| compound | system | method | remark | result |
|---|---|---|---|---|
| unsupported (111) nanosheet comprising 5 cationic layers of m-Hf0.5Zr0.5O2 (P21/c) | alternating Hf/Zr layers, coverage of 1 H2O per 49 Å² surface cell on each side | r2SCAN+rVV10 | not checked against measurements; sensitive to the arrangement of H | absolute difference in E_vac between the top and bottom surfaces 0.03 eV; ionisation energy change ΔIE from the bare film (bulk band-edge reference, two-face average) -0.19 eV |
| unsupported (110) nanosheet comprising 8 cationic layers of m-HfO2 (P21/c) | 3 O replaced by NH on each surface per 38 Å² cell | r2SCAN on r2SCAN+rVV10 geometries | not checked against measurements; sensitive to the arrangement of H | absolute difference in E_vac between the top and bottom surfaces 0.01 eV |
| unsupported (110) nanosheet comprising 8 cationic layers of m-ZrO2 (P21/c) | after adsorption of 3 HF per 39 Å² on each of the two surfaces | r2SCAN on r2SCAN+rVV10 geometries | not checked against measurements; sensitive to the arrangement of H | absolute difference in E_vac between the top and bottom surfaces 0.00 eV |